Computed values

Hf5BN3 in P3m1 / DFT-r2SCAN / ρ 13.01 g/cm3 / cohesive energy 7.29 eV atom⁻¹ / DOS at the Fermi level 0.244 per eV per atom
Ta<sub>6</sub>Au<sub>5</sub>C<sub>4</sub> in P-3m1, trigonal / DFT-r2SCAN / ρ 16.12 g/cm3 / ΔE vs. competing phases 36 meV atom⁻¹ / cohesive energy 6.79 eV atom⁻¹ / DOS at the Fermi level 0.35 per eV per atom
VW<sub>4</sub>Pb in I4/mmm, tetragonal / DFT-r2SCAN / ρ 15.33 g/cm3 / cohesive energy 6.48 eV atom⁻¹ / DOS at the Fermi level 0.499 per eV per atom
CO2 in Pa-3 / r²SCAN+rVV10 / ρ 1.81 g/cm3 / ΔE vs. competing phases -217 meV atom⁻¹ / cohesive energy 5.85 eV atom⁻¹; vs observed: density = 1.56 g/cm³ (cubic, 194 K)
Mg<sub>3</sub>In<sub>6</sub>SnTe<sub>6</sub>I<sub>8</sub> in P3m1, trigonal / r²SCAN+rVV10 / ρ 5.13 g/cm3 / ΔE vs. competing phases 10 meV atom⁻¹ / cohesive energy 2.88 eV atom⁻¹
potassium hexafluorovanadate(V) in R-3m, rhombohedral / DFT-r2SCAN / ρ 2.99 g/cm3 / ΔE vs. competing phases -112 meV atom⁻¹ / cohesive energy 4.44 eV atom⁻¹
Th<sub>2</sub>Pt<sub>2</sub>PbSn in P-4m2, tetragonal / r²SCAN+rVV10 / ρ 12.46 g/cm3 / ΔE vs. competing phases -1 meV atom⁻¹ / cohesive energy 6.34 eV atom⁻¹
TiNb<sub>2</sub>MoO<sub>10</sub> in P2<sub>1</sub>/m, monoclinic / rev-vdW-DF2 / ρ 4.24 g/cm3 / ΔE vs. competing phases 42 meV atom⁻¹